Simulation summary

HSE12s gives Zr2CuSn (space group P4/mmm) (using the Ti2CuSn cell parameters) a calculated band gap of 0.00 eV.

DSH gives AgP2 (space group P2_1/c) (+2% biaxial strain in (100), no Poisson relaxation) a calculated smallest direct gap of 1.355 eV.